First-principles data

When a neutral Ti vacancy in TiAu4Zn3 (space group P4/mmm) (32-atom cell) is calculated with r2SCAN, the density of states within about 0.4 eV of the Fermi energy is 0.466 states/eV per atom. When RuCoAl₂ (space group Cmmm) is calculated with r2SCAN, the cell parameter a is 4.124 angstrom, the lattice parameter b is 4.125 angstrom, the lattice parameter c is 5.806 angstrom, the density ρ is 7.194 g/cm³, the average distance from each atom to its closest neighbor is 2.510 angstrom and the average distance from Co to its 8 nearest neighbors is 2.498 angstrom. When a neutral Rb-on-La antisite in Rb2LaBiSe4 (space group P2/m) (32-atom cell, from the pure elements) is calculated with LDA (remark: doubtful: it includes the strain energy of another functional's geometry), the ΔEf is 5.38 eV. When PbS₂ (001) (space group Pnnm) (10.9 Å thin film) is calculated with WC, the ionization energy is 4.23 eV. When a neutral Sc vacancy in ScTeS (space group Cmcm) (36-atom cell) is calculated with PBEsol, the density of states within about 0.4 eV of the Fermi energy is 0.284 states/eV per atom. We ran r2SCAN on a (0001)-oriented slab of Y₄Ru₂Ag (approximately 8 Å thick, indexed in the unit cell of the ordered structure) and found that its calculated energy band gap is 0.00 eV. When the neutral manganese vacancy (VMn) in MnCoPdNi (space group P4₂/mmc) (32-atom cell, μi = μi(pure element)) is calculated with PBEsol, the ΔEf is 2.03 eV. We ran r2SCAN on BiSb₃Se₆ (space group P2₁/m) and found that its effective mass of electrons is 0.20 mₑ. When tungsten on the germanium site (WGe) in GeS₂ (space group P4₂/nmc) (1 of 8 replaced) is calculated with HSE06+D3(BJ), the calculated largest gap near EF is 0.380 eV and the calculated ε(lowest unoccupied) − ε(highest occupied) is 0.380 eV. As measured, undoped GeS2 (phase not stated) has a band gap of 3.4 eV. When Mg2PdAu6 (space group C2/m) is calculated with HSE06, the calculated energy band gap is 0.00 eV. We ran MS1 on the (010) surface of Ba4SiCl4 (space group C2/m) (9.3 Å film) (remark: doubtful: it includes the strain energy of another functional's geometry) and found that its E_surf is 0.39 J/m^2. We ran LDA on RuOs₂P₁₂ (space group P1̄) and found that its calculated energy band gap is 1.11 eV. We ran HSE06 on molybdenum on the iron site (MoFe) in FePd₃ (space group P6₃/mmc) (1 of 6 replaced) (remark: doubtful: it includes the strain energy of another functional's geometry) and found that its substitution energy E_sub is 0.98 eV. When indium on the aluminum site (InAl) (site 3 of 4) in TiNi₂Al₅ (space group P2/m) (1 of 20 replaced) is calculated with LDA, the density of states within about 0.4 eV of the Fermi energy is 0.626 states/eV per atom. We ran PBEsol on Sn₃SeTe₂ (112̄0) (space group P3̄m1) (4.4 Å thin film) and found that its calculated smallest valence-to-conduction band gap at the same k-point is 1.005 eV. When the neutral silicon vacancy (VSi) in Ba₃Cu₃Si₂ (space group R3̄m) (periodic cell with 32 atoms) is calculated with BEEF-vdW, the density of states within about 0.4 eV of the Fermi energy is 0.519 states/eV per atom.